compound; case; theory; remark; WF shift vs. uncoated substrate (flat-band vacuum-level step) [eV]
bare Cu2O(111); ordered monolayer of the thiol C7H8S (R-SH → RS* + H*, R = benzyl, H* on a surface anion), 3.23 molecules per nm², 1 per cell; r2SCAN+rVV10 on rev-vdW-DF2 geometries; "this kind of calculation missed its lab check; such changes were mostly too negative; a non-stoichiometric surface may be more stable; includes a rearrangement of the surface"; -1.23